Relaxed structures from a DFT study of an O vacancy in amorphous InGaZnO4 (cooled at 270 K/ps)

They can include metastable forms and reference structures, such as a clean host or a free molecule. Learned potentials proposed many of the starting structures, and made any amorphous part.

A periodic cell (Ga24In24O95Zn24, charge +2), relaxed in r2SCAN:
167
Lattice="13.0541 0 0 0 13.0541 0 0 0 13.0541" pbc="T T T"
O 11.2 4.183 0.161
O 9.763 1.91 0.312
O 4.341 11.802 0.26
In 4.718 6.82 0.431
O 10.017 11.739 0.494
O 7.224 10.245 0.668
O 9.696 8.156 0.777
O 0.036 2.298 1.033
Zn 3.766 3.421 0.962
Zn 6.703 4.555 0.977
O 0.342 12.192 1.025
In 2.52 12.65 1.004
Ga 11.259 2.623 1.248
O 2.206 9.933 1.212
Zn 9.4 0.273 1.387
O 8.756 4.863 1.383
O 4.733 9.171 1.359
In 9.15 10.075 1.379
Zn 6.642 1.644 1.638
Ga 0.444 10.143 1.574
Zn 12.306 6.975 1.748
O 3.077 1.555 1.774
O 6.176 6.212 1.824
O 0.395 5.144 1.932
O 3.027 6.96 1.877
In 5.616 11.04 1.896
O 5.635 3.26 1.998
Zn 9.359 6.653 1.978
Ga 3.164 8.764 2.284
O 5.79 0.059 2.416
O 11.056 0.611 2.52
O 12.962 8.599 2.464
In 1.444 2.524 2.624
Ga 12.594 12.767 2.634
O 8.261 1.177 2.667
O 2.879 4.17 2.707
Ga 1.976 5.785 2.756
O 3.148 11.987 2.887
O 10.973 3.263 2.973
Zn 9.122 4.176 3.134
O 11.007 6.393 3.108
O 9.991 9.959 3.248
O 0.035 11.088 3.32
Zn 4.129 0.58 3.361
Zn 4.663 3.831 3.577
Ga 6.615 6.351 3.571
O 6.829 10.869 3.644
O 0.686 0.702 3.739
In 12.323 4.751 3.774
O 8.435 6.088 3.761
In 9.95 1.488 4.138
O 3.113 8.636 4.105
In 11.937 9.37 4.058
O 0.89 6.195 4.223
Zn 1.765 12.147 4.155
In 7.045 13.03 4.191
O 6.249 7.991 4.281
O 5.245 5.431 4.54
O 3.895 2.24 4.617
O 0.784 3.276 4.552
Ga 9.402 10.851 4.749
O 9.059 12.629 4.656
O 9.013 3.239 4.772
Ga 6.563 9.661 5
In 10.004 6.507 5.148
O 5.126 12.847 5.128
In 4.484 7.473 5.301
Zn 2.444 9.907 5.296
Zn 13.036 1.647 5.387
O 11.36 4.977 5.608
O 11.034 8.279 5.641
O 0.697 9.014 5.591
O 11.111 10.85 5.649
O 6.845 1.803 5.679
Ga 1.211 7.219 5.705
O 8.219 9.918 5.826
O 11.239 1.436 5.916
O 2.386 11.671 5.91
Ga 5.061 1.519 5.992
In 2.446 3.106 5.972
O 4.987 9.562 6.044
Ga 7.958 3.17 6.242
O 2.871 6.514 6.186
Zn 5.226 4.896 6.52
Zn 10.874 12.499 6.563
Zn 4.367 11.823 6.732
O 7.086 4.632 6.798
Zn 12.219 9.536 6.759
O 1.319 1.463 6.904
O 9.063 6.984 6.929
Zn 9.434 8.846 6.917
O 4.301 3.287 7.042
O 5.401 6.838 7.22
Zn 1.173 12.531 7.236
O 9.323 0.369 7.286
In 12.476 4.871 7.274
O 0.534 6.689 7.368
O 4.506 0.634 7.52
O 1.37 4.045 7.555
Ga 10.498 1.825 7.717
O 9.165 3.138 7.777
O 12.359 12.422 7.812
In 7.373 6.436 7.893
Zn 2.423 5.848 7.973
In 5.052 8.831 8.11
O 12.049 2.94 8.409
O 4.988 10.898 8.358
Ga 1.035 2.381 8.603
O 12.652 9.279 8.586
O 9.737 9.819 8.643
O 2.068 11.647 8.655
O 3.144 8.411 8.844
O 7.047 8.476 8.769
In 4.447 2.028 8.939
Zn 8.619 12.811 8.852
O 11.786 5.674 9.107
Zn 12.853 7.277 9.116
Ga 8.543 3.667 9.446
In 1.68 9.778 9.421
O 10.483 0.834 9.487
Ga 8.116 9.731 9.55
O 7.594 5.215 9.576
Ga 12.136 12.972 9.578
O 2.589 2.545 9.697
Ga 11.252 9.821 9.68
O 7.543 11.53 9.693
O 0.646 0.911 9.816
O 2.925 5.603 9.769
Ga 5.644 11.496 9.921
Ga 11.691 4.092 9.974
O 8.006 2.045 10.306
In 2.498 12.678 10.37
O 4.68 13.031 10.4
O 5.224 3.115 10.471
Zn 2.926 7.33 10.515
O 11.775 11.37 10.489
O 0.912 8.051 10.556
O 10.032 3.694 10.669
O 11.19 8.488 10.995
O 13.048 3.664 11.067
In 3.396 4.119 11.1
O 5.531 10.16 11.245
O 2.257 10.742 11.212
Zn 7.323 6.023 11.318
O 8.46 9.166 11.304
In 10.03 1.642 11.356
Ga 6.693 2.678 11.493
O 11.937 0.707 11.812
O 9.277 6.196 11.783
In 0.728 1.876 11.994
Ga 9.71 7.922 11.985
Ga 12.829 8.327 11.984
O 2.32 0.561 12.199
O 6.394 7.411 12.233
O 3.468 7.88 12.197
Ga 6.797 9.201 12.234
Zn 5.025 0.2 12.312
O 7.56 4.146 12.254
In 3.655 9.908 12.498
In 11.865 11.803 12.564
O 2.06 3.606 12.681
Ga 9.467 4.594 12.695
O 6.327 1.438 12.766
O 4.573 4.788 12.79
In 0.201 4.745 12.908
O 12.684 6.782 12.915
O 12.586 9.851 13

A periodic cell (Ga24In24O95Zn24, charge +2), relaxed in HSE06:
167
Lattice="13.0541 0 0 0 13.0541 0 0 0 13.0541" pbc="T T T"
O 11.19 4.206 0.156
O 9.802 1.903 0.306
O 4.328 11.803 0.28
In 4.719 6.808 0.42
O 10.039 11.729 0.494
O 7.238 10.236 0.674
O 9.688 8.162 0.771
O 0.028 2.306 1.034
Zn 3.755 3.426 0.957
Zn 6.71 4.553 0.984
O 0.332 12.183 1.037
In 2.516 12.672 1.008
Ga 11.263 2.66 1.245
O 2.204 9.904 1.232
Zn 9.431 0.278 1.386
O 8.755 4.863 1.384
O 4.736 9.187 1.367
In 9.165 10.077 1.367
Zn 6.636 1.626 1.634
Ga 0.447 10.147 1.576
O 3.061 1.566 1.767
O 6.17 6.211 1.818
Zn 12.314 6.978 1.753
O 0.396 5.152 1.925
O 3.044 6.953 1.883
In 5.633 11.034 1.886
O 5.638 3.252 1.985
Zn 9.354 6.657 1.979
Ga 3.181 8.752 2.293
O 5.782 0.044 2.42
O 12.901 8.627 2.459
O 11.045 0.588 2.566
In 1.435 2.517 2.619
Ga 12.59 12.765 2.641
O 8.255 1.148 2.664
O 2.87 4.16 2.699
Ga 1.982 5.776 2.743
O 3.102 12.017 2.887
O 10.989 3.268 2.974
Zn 9.157 4.189 3.142
O 11.001 6.371 3.102
O 9.974 9.99 3.244
O 0.031 11.092 3.331
Zn 4.122 0.572 3.363
Zn 4.662 3.825 3.561
Ga 6.616 6.352 3.561
O 6.798 10.868 3.649
O 0.674 0.71 3.737
In 12.334 4.756 3.77
O 8.436 6.092 3.764
In 9.927 1.465 4.148
O 3.131 8.634 4.111
In 11.911 9.403 4.054
O 0.909 6.184 4.214
Zn 1.74 12.149 4.173
In 7.03 13.017 4.184
O 6.243 7.983 4.274
O 0.79 3.274 4.539
O 5.254 5.426 4.527
O 3.897 2.241 4.627
O 9.023 12.628 4.68
O 9.02 3.221 4.767
Ga 9.389 10.859 4.757
Ga 6.555 9.649 4.992
In 10.011 6.511 5.14
O 5.129 12.855 5.138
In 4.493 7.468 5.303
Zn 2.444 9.89 5.314
Zn 13.02 1.657 5.381
O 11.38 5.003 5.601
O 11.02 8.285 5.616
O 0.7 8.994 5.583
O 6.846 1.815 5.669
Ga 1.224 7.206 5.695
O 11.094 10.843 5.657
O 8.209 9.906 5.81
O 11.228 1.427 5.918
O 2.376 11.66 5.92
Ga 5.072 1.522 5.986
In 2.438 3.089 5.962
O 4.995 9.534 6.046
Ga 7.967 3.167 6.236
O 2.884 6.531 6.194
Zn 5.244 4.899 6.5
Zn 10.881 12.485 6.59
O 7.094 4.619 6.806
Zn 12.226 9.487 6.751
Zn 4.362 11.853 6.753
O 1.318 1.466 6.896
O 9.053 6.978 6.907
Zn 9.412 8.842 6.914
O 4.277 3.315 7.034
O 5.42 6.838 7.213
O 9.334 0.355 7.314
In 12.477 4.875 7.269
Zn 1.175 12.532 7.265
O 0.538 6.681 7.356
O 4.543 0.671 7.536
O 1.358 4.04 7.527
Ga 10.496 1.816 7.718
O 9.163 3.124 7.776
O 12.36 12.449 7.833
In 7.379 6.428 7.883
Zn 2.419 5.817 7.967
In 5.066 8.829 8.098
O 5.002 10.892 8.349
O 12.053 2.948 8.402
Ga 1.027 2.379 8.591
O 12.654 9.283 8.587
O 9.737 9.794 8.651
O 2.062 11.648 8.688
O 7.049 8.475 8.765
In 4.422 2.094 8.907
O 3.175 8.442 8.866
Zn 8.601 12.84 8.885
O 11.802 5.671 9.096
Zn 12.866 7.281 9.105
Ga 8.546 3.665 9.44
In 1.699 9.777 9.436
O 10.491 0.857 9.502
O 7.603 5.216 9.563
Ga 8.115 9.728 9.551
Ga 12.139 12.987 9.601
O 2.58 2.581 9.676
Ga 11.256 9.822 9.68
O 7.534 11.522 9.693
O 0.656 0.923 9.813
O 2.937 5.609 9.77
Ga 5.636 11.476 9.922
Ga 11.69 4.095 9.96
O 8.013 2.052 10.307
In 2.505 12.662 10.398
O 4.666 12.992 10.419
O 5.21 3.1 10.478
Zn 2.944 7.34 10.513
O 11.763 11.374 10.489
O 0.915 8.06 10.55
O 10.035 3.699 10.655
O 11.193 8.497 11.005
O 13.013 3.661 11.086
In 3.387 4.127 11.097
O 2.277 10.729 11.22
Zn 7.324 6.022 11.308
O 8.451 9.16 11.302
O 5.533 10.168 11.27
In 10.053 1.666 11.357
Ga 6.692 2.671 11.487
O 11.946 0.692 11.795
O 9.273 6.206 11.782
In 0.716 1.885 11.989
Ga 9.708 7.929 11.981
Ga 12.836 8.329 11.981
O 2.266 0.545 12.205
O 6.394 7.408 12.234
O 3.488 7.886 12.201
Ga 6.796 9.197 12.24
Zn 5.068 0.158 12.309
O 7.559 4.142 12.25
In 3.653 9.905 12.521
In 11.874 11.797 12.559
O 2.039 3.616 12.656
Ga 9.457 4.613 12.698
O 6.351 1.421 12.754
O 4.547 4.792 12.78
In 0.194 4.756 12.903
O 12.708 6.788 12.915
O 12.618 9.86 12.985

A periodic cell (Ga24In24O95Zn24, charge +2), relaxed in r2SCAN:
167
Lattice="13.0541 0 0 0 13.0541 0 0 0 13.0541" pbc="T T T"
O 12.714 6.855 0.033
O 11.192 4.182 0.162
O 9.751 1.911 0.266
O 4.303 11.828 0.273
In 4.73 6.837 0.418
O 9.981 11.753 0.45
O 7.209 10.222 0.686
O 9.801 8.147 0.803
O 13.027 2.079 1.018
Zn 3.789 3.435 0.983
Zn 6.699 4.57 0.959
O 0.326 12.178 1.035
In 2.5 12.74 1.016
Ga 11.246 2.6 1.224
O 2.141 9.883 1.255
Zn 9.367 0.282 1.365
O 8.732 4.833 1.36
O 4.69 9.193 1.397
In 9.154 10.083 1.368
Zn 6.631 1.659 1.593
Ga 0.403 10.23 1.643
Zn 11.957 7.337 1.741
O 3.046 1.631 1.77
O 6.193 6.244 1.807
O 2.979 6.949 1.782
O 0.508 4.74 1.95
Zn 9.255 6.629 1.945
In 5.588 11.064 1.898
O 5.659 3.282 1.992
Ga 3.124 8.723 2.299
O 5.734 0.101 2.397
O 10.999 0.59 2.521
O 8.238 1.23 2.615
In 1.391 2.665 2.561
O 12.752 8.806 2.58
Ga 12.626 12.919 2.601
O 2.977 4.197 2.74
Ga 1.975 5.733 2.658
O 10.966 3.248 2.946
O 3.102 12.039 2.887
O 10.945 6.356 3.046
Zn 9.116 4.144 3.102
O 9.892 10.002 3.264
Zn 4.072 0.637 3.369
O 0.033 11.267 3.421
Zn 4.72 3.829 3.597
Ga 6.606 6.378 3.561
O 0.72 0.825 3.709
In 12.289 4.788 3.709
O 8.414 6.095 3.738
O 6.758 10.913 3.665
O 0.859 6.253 4.046
In 9.934 1.483 4.139
O 3.051 8.514 4.125
In 6.96 0.069 4.169
Zn 1.731 12.194 4.187
O 6.205 8.015 4.266
In 11.908 9.665 4.257
O 3.894 2.284 4.634
O 0.768 3.362 4.58
O 5.295 5.43 4.556
O 8.928 12.71 4.633
Ga 9.175 10.924 4.691
O 9.022 3.25 4.758
Ga 6.454 9.688 5.002
In 9.969 6.538 5.115
O 5.077 12.903 5.141
In 4.486 7.405 5.307
Zn 13.039 1.705 5.376
Zn 2.601 9.912 5.355
Ga 1.345 7.209 5.507
O 11.336 5.016 5.564
O 11.124 8.229 5.61
O 0.823 9.005 5.589
O 6.807 1.893 5.658
O 10.782 10.803 5.697
O 8.076 9.968 5.849
O 11.245 1.418 5.894
In 2.436 3.192 5.941
O 2.396 11.702 5.92
Ga 5.038 1.571 6.011
O 4.837 9.538 6.016
O 2.871 6.342 6.125
Ga 7.973 3.209 6.229
Zn 5.283 4.892 6.549
Zn 10.889 12.431 6.603
O 7.154 4.709 6.781
Zn 9.564 9.055 6.796
Zn 4.303 11.911 6.779
O 1.346 1.508 6.891
O 9.048 7.174 6.854
Zn 12.489 8.557 6.905
O 4.287 3.334 7.058
In 12.478 4.897 7.209
O 0.467 6.788 7.231
O 5.399 6.861 7.224
Zn 1.154 12.548 7.243
O 9.317 0.353 7.251
O 4.55 0.681 7.557
O 1.353 4.104 7.555
Ga 10.499 1.798 7.684
O 9.177 3.136 7.756
O 12.358 12.539 7.832
In 7.42 6.529 7.862
Zn 2.449 5.836 7.954
In 5.032 8.851 8.103
O 5 10.916 8.333
O 12.052 2.949 8.378
Ga 1.029 2.4 8.578
O 12.713 9.182 8.671
O 9.756 9.816 8.657
O 2.079 11.653 8.651
O 3.116 8.409 8.815
O 7.004 8.487 8.824
Zn 8.598 12.766 8.785
In 4.421 2.084 8.95
O 11.826 5.666 9.074
Zn 12.941 7.166 9.302
Ga 8.538 3.696 9.411
In 1.671 9.785 9.432
O 10.454 0.843 9.461
O 7.637 5.276 9.535
Ga 8.133 9.725 9.546
Ga 12.126 13.011 9.626
O 2.566 2.611 9.69
Ga 11.282 9.8 9.669
O 7.541 11.522 9.686
O 0.661 0.945 9.816
O 2.87 5.633 9.77
Ga 11.687 4.07 9.933
Ga 5.64 11.503 9.914
O 7.97 2.094 10.276
In 2.479 12.686 10.374
O 4.661 13.031 10.396
O 5.194 3.181 10.469
Zn 2.982 7.355 10.511
O 11.828 11.346 10.471
O 10.025 3.71 10.644
O 0.966 8.015 10.663
O 11.232 8.469 11.016
O 13.018 3.709 11.078
In 3.345 4.146 11.117
O 2.231 10.748 11.221
In 9.976 1.64 11.313
Zn 7.341 6.053 11.284
O 8.479 9.177 11.318
O 5.519 10.196 11.262
Ga 6.664 2.716 11.47
O 11.912 0.679 11.718
O 9.289 6.21 11.803
In 0.697 1.903 11.982
Ga 9.733 7.934 11.988
Ga 12.857 8.356 12.052
O 2.302 0.593 12.19
O 7.547 4.178 12.221
O 6.418 7.422 12.23
O 3.535 7.924 12.17
Ga 6.791 9.22 12.22
Zn 5.006 0.203 12.3
In 3.618 9.939 12.54
In 11.846 11.802 12.55
O 6.295 1.464 12.732
O 2.004 3.64 12.693
Ga 9.46 4.579 12.671
O 4.546 4.803 12.791
In 0.155 4.813 12.918
O 12.56 9.868 13.045

A periodic cell (Ga24In24O95Zn24, charge +2), relaxed in HSE06:
167
Lattice="13.0541 0 0 0 13.0541 0 0 0 13.0541" pbc="T T T"
O 12.737 6.845 0.028
O 11.179 4.202 0.161
O 9.78 1.907 0.259
O 4.289 11.826 0.289
In 4.727 6.823 0.409
O 10.005 11.738 0.455
O 7.217 10.224 0.685
O 9.768 8.158 0.788
O 13.021 2.117 1.009
Zn 3.78 3.439 0.98
Zn 6.707 4.572 0.97
O 0.313 12.176 1.048
In 2.494 12.752 1.02
Ga 11.245 2.629 1.223
O 2.141 9.864 1.274
Zn 9.396 0.286 1.36
O 8.733 4.848 1.365
O 4.692 9.208 1.401
In 9.158 10.085 1.356
Zn 6.624 1.643 1.588
Ga 0.408 10.229 1.64
O 3.026 1.636 1.763
O 6.184 6.244 1.806
O 2.994 6.942 1.793
Zn 12.019 7.299 1.758
O 0.505 4.759 1.948
Zn 9.268 6.646 1.95
In 5.599 11.058 1.887
O 5.658 3.274 1.978
Ga 3.14 8.715 2.305
O 5.724 0.088 2.399
O 10.996 0.585 2.553
O 8.231 1.199 2.609
In 1.38 2.659 2.555
O 12.713 8.826 2.57
Ga 12.613 12.901 2.616
O 2.966 4.186 2.735
Ga 1.984 5.727 2.656
O 10.976 3.259 2.946
O 3.063 12.064 2.887
O 10.959 6.347 3.049
Zn 9.151 4.172 3.113
O 9.866 10.022 3.255
Zn 4.064 0.632 3.367
O 0.024 11.258 3.428
Zn 4.717 3.829 3.583
Ga 6.615 6.385 3.553
O 0.701 0.824 3.707
In 12.303 4.785 3.716
O 8.426 6.114 3.743
O 6.726 10.912 3.666
In 9.906 1.469 4.141
O 0.878 6.244 4.051
O 3.08 8.516 4.126
In 6.946 0.054 4.157
In 11.872 9.675 4.237
Zn 1.71 12.191 4.2
O 6.21 8.009 4.266
O 5.305 5.431 4.543
O 3.898 2.285 4.643
O 0.774 3.353 4.566
O 8.895 12.714 4.65
Ga 9.172 10.935 4.696
O 9.022 3.239 4.752
Ga 6.453 9.681 4.995
In 9.987 6.549 5.116
O 5.084 12.91 5.149
In 4.498 7.405 5.305
Zn 13.019 1.708 5.366
Zn 2.615 9.898 5.374
Ga 1.355 7.199 5.515
O 11.357 5.039 5.562
O 11.108 8.257 5.612
O 0.841 8.989 5.581
O 6.807 1.903 5.652
O 10.788 10.832 5.666
O 8.077 9.96 5.832
O 11.226 1.422 5.893
In 2.426 3.16 5.934
O 2.395 11.695 5.928
Ga 5.051 1.57 6.001
O 4.849 9.517 6.019
O 2.887 6.367 6.139
Ga 7.979 3.208 6.225
Zn 5.297 4.898 6.525
Zn 10.89 12.431 6.617
O 7.157 4.696 6.791
O 9.045 7.149 6.845
Zn 9.532 9.036 6.805
Zn 4.302 11.939 6.796
O 1.335 1.509 6.886
Zn 12.508 8.576 6.889
O 4.258 3.371 7.051
In 12.48 4.907 7.211
O 0.458 6.789 7.223
O 5.416 6.865 7.216
O 9.324 0.344 7.278
Zn 1.159 12.543 7.265
O 1.344 4.1 7.523
O 4.565 0.722 7.564
Ga 10.495 1.793 7.684
O 9.173 3.127 7.756
O 12.357 12.551 7.842
Zn 2.471 5.783 7.949
In 7.42 6.52 7.857
In 5.043 8.852 8.092
O 5.009 10.913 8.325
O 12.06 2.957 8.374
Ga 1.013 2.396 8.57
O 12.716 9.187 8.671
O 9.756 9.795 8.665
O 2.061 11.65 8.686
O 3.147 8.442 8.842
O 7.009 8.489 8.807
Zn 8.585 12.793 8.818
In 4.389 2.155 8.911
O 11.844 5.663 9.072
Zn 12.952 7.176 9.28
Ga 8.543 3.696 9.408
In 1.683 9.78 9.448
O 10.465 0.862 9.473
O 7.641 5.273 9.526
Ga 8.129 9.723 9.545
Ga 12.129 13.016 9.635
O 2.549 2.645 9.668
Ga 11.285 9.797 9.67
O 7.531 11.514 9.684
O 0.665 0.949 9.816
O 2.897 5.634 9.773
Ga 11.691 4.072 9.925
Ga 5.631 11.482 9.915
O 7.982 2.101 10.281
In 2.484 12.665 10.401
O 4.644 12.987 10.414
O 5.178 3.155 10.478
Zn 2.991 7.362 10.512
O 11.809 11.349 10.47
O 10.031 3.714 10.629
O 0.963 8.017 10.658
O 11.229 8.475 11.027
O 12.989 3.698 11.097
In 3.338 4.15 11.117
O 2.245 10.73 11.23
In 10.003 1.665 11.314
Zn 7.339 6.048 11.279
O 8.464 9.168 11.311
O 5.519 10.195 11.279
Ga 6.666 2.706 11.465
O 11.917 0.667 11.718
O 9.284 6.216 11.797
In 0.685 1.902 11.979
Ga 9.723 7.939 11.982
Ga 12.858 8.348 12.05
O 2.249 0.569 12.197
O 7.545 4.17 12.225
O 6.413 7.418 12.232
O 3.544 7.925 12.181
Ga 6.786 9.213 12.225
Zn 5.042 0.164 12.296
In 11.854 11.794 12.546
In 3.614 9.932 12.559
O 6.319 1.441 12.718
O 1.991 3.642 12.67
Ga 9.449 4.6 12.68
O 4.523 4.807 12.783
In 0.15 4.799 12.921
O 12.593 9.873 13.028

A periodic cell (Ga24In24O95Zn24, charge +2), relaxed in r2SCAN:
167
Lattice="13.0541 0 0 0 13.0541 0 0 0 13.0541" pbc="T T T"
O 12.754 6.835 0.073
O 11.196 4.14 0.173
O 9.736 1.892 0.271
O 4.289 11.793 0.316
In 4.749 6.783 0.416
O 9.995 11.712 0.484
O 7.229 10.199 0.694
O 9.829 8.131 0.805
O 13.042 2.089 0.996
Zn 3.798 3.395 0.997
Zn 6.718 4.533 0.974
In 2.485 12.707 1.082
Ga 11.254 2.544 1.242
O 2.197 9.818 1.245
O 0.251 12.019 1.217
Zn 9.362 0.26 1.365
O 8.741 4.808 1.371
O 4.733 9.159 1.409
In 9.162 10.047 1.394
Ga 0.443 10.116 1.434
Zn 6.62 1.616 1.6
O 3.067 1.599 1.777
O 6.21 6.208 1.816
O 3.004 6.908 1.776
Zn 11.992 7.373 1.769
Zn 9.285 6.601 1.939
In 5.625 11.03 1.907
O 5.669 3.244 1.996
O 0.532 4.71 1.961
Ga 3.181 8.672 2.317
O 5.718 0.059 2.416
O 11.009 0.619 2.494
O 12.659 8.97 2.545
O 8.229 1.194 2.622
In 1.395 2.639 2.561
Ga 2 5.701 2.664
O 2.992 4.162 2.759
Ga 12.573 12.842 2.767
O 10.979 3.243 2.952
O 10.978 6.364 3.033
O 3.025 12.012 2.956
Zn 9.141 4.138 3.116
O 9.825 9.982 3.317
Zn 4.055 0.584 3.417
Zn 4.737 3.784 3.61
Ga 6.631 6.349 3.569
O 0.741 0.867 3.687
In 12.305 4.781 3.709
O 8.445 6.092 3.743
O 6.779 10.884 3.693
O 0.862 6.284 4.013
O 12.903 11.471 3.955
In 9.938 1.465 4.138
O 3.079 8.463 4.127
In 6.963 0.079 4.181
O 6.188 7.983 4.26
In 11.825 9.732 4.289
Zn 1.685 12.182 4.296
O 0.771 3.376 4.618
O 5.334 5.379 4.567
O 8.932 12.686 4.637
O 3.898 2.257 4.659
Ga 9.031 10.884 4.725
O 9.035 3.228 4.759
Ga 6.395 9.65 5.015
In 10.005 6.557 5.112
O 5.09 12.893 5.159
In 4.488 7.325 5.306
Zn 13.051 1.691 5.378
Zn 2.693 9.875 5.413
Ga 1.381 7.173 5.51
O 6.814 1.899 5.647
O 11.334 4.999 5.555
O 11.252 8.176 5.559
O 0.949 8.97 5.674
O 10.588 10.681 5.828
O 11.25 1.369 5.887
O 7.965 9.945 5.921
Ga 5.056 1.565 6.038
In 2.447 3.187 5.954
O 4.786 9.483 6.026
O 2.463 11.683 5.979
O 2.881 6.222 6.103
Ga 7.995 3.197 6.234
Zn 5.317 4.852 6.578
Zn 10.858 12.382 6.58
O 7.198 4.715 6.77
O 9.087 7.226 6.844
Zn 9.584 9.108 6.81
Zn 4.315 11.911 6.814
O 1.362 1.47 6.896
Zn 12.55 8.543 6.896
O 4.309 3.294 7.08
In 12.487 4.84 7.19
O 0.499 6.726 7.239
O 5.426 6.831 7.219
Zn 1.15 12.501 7.241
O 9.305 0.335 7.256
O 4.672 0.647 7.599
O 1.359 4.055 7.59
Ga 10.504 1.759 7.683
O 9.189 3.109 7.76
O 12.344 12.492 7.8
In 7.466 6.531 7.852
Zn 2.45 5.792 7.961
In 5.04 8.807 8.107
O 12.053 2.903 8.37
O 4.978 10.871 8.355
Ga 1.034 2.349 8.584
O 12.715 9.148 8.677
O 9.75 9.812 8.696
O 2.026 11.62 8.69
O 3.127 8.345 8.802
Zn 8.584 12.744 8.788
O 7.007 8.456 8.85
In 4.42 2.039 8.98
O 11.801 5.62 9.041
Zn 12.945 7.105 9.242
Ga 8.549 3.67 9.414
In 1.688 9.72 9.42
O 10.459 0.806 9.465
O 7.662 5.26 9.526
Ga 8.128 9.706 9.565
Ga 12.119 12.957 9.592
O 2.563 2.54 9.722
Ga 11.286 9.767 9.679
O 7.525 11.502 9.696
O 0.633 0.907 9.824
O 2.942 5.579 9.759
Ga 11.69 4.036 9.921
Ga 5.627 11.472 9.926
O 7.978 2.064 10.274
In 2.45 12.619 10.419
O 4.629 12.979 10.441
O 5.2 3.128 10.5
Zn 3.01 7.299 10.509
O 11.809 11.324 10.478
O 10.034 3.676 10.647
O 0.984 7.907 10.616
O 11.224 8.393 10.987
O 13.026 3.701 11.07
In 3.355 4.105 11.131
O 2.261 10.656 11.216
In 9.981 1.609 11.318
Zn 7.356 6.014 11.283
O 8.487 9.153 11.335
O 5.537 10.175 11.291
Ga 6.681 2.668 11.483
O 11.897 0.655 11.764
O 9.296 6.173 11.827
In 0.677 1.884 11.976
Ga 9.733 7.9 11.991
Ga 12.858 8.248 11.977
O 2.152 0.453 12.249
O 7.556 4.138 12.229
O 6.442 7.385 12.242
O 3.564 7.877 12.166
Ga 6.805 9.182 12.237
Zn 5.051 0.123 12.335
In 3.654 9.893 12.545
In 11.84 11.789 12.564
O 6.342 1.39 12.733
O 2.013 3.597 12.694
Ga 9.469 4.533 12.685
O 4.559 4.756 12.804
In 0.153 4.765 12.94
O 12.63 9.829 12.875
